r2SCAN+rVV10 predicts that TaRhSn (space group F-43m) has a heat of formation of -0.53 eV atom⁻¹.
DFT (PBEsol) gives HfO<sub>2</sub> (space group #12) a heat of formation of -3.40 eV atom⁻¹. Measurements on HfO2 (monoclinic, P21/c) find a formation enthalpy of -1117.6 kJ/mol (298 K, combustion calorimetry).
DFT (r2SCAN) predicts that V<sub>4</sub>SeS<sub>3</sub> (space group #194) has a heat of formation of -1.23 eV atom⁻¹.
r2SCAN+rVV10 gives Zn<sub>4</sub>Te<sub>3</sub>S (space group #121) a heat of formation of -0.61 eV atom⁻¹.
DFT (r2SCAN) gives Fe<sub>2</sub>AsP (space group #11) a heat of formation of -0.25 eV atom⁻¹.
DFT (r2SCAN) gives CsVF<sub>3</sub> (space group #194) a heat of formation of -3.05 eV atom⁻¹.
r2SCANh gives Rb<sub>2</sub>NbSCl<sub>5</sub> (space group #107) a heat of formation of -1.84 eV atom⁻¹.
r2SCAN+rVV10 predicts that InCl (space group #146) has a heat of formation of -0.99 eV atom⁻¹. In the lab, InCl (P213) shows a formation enthalpy of -0.964 eV/atom (298 K).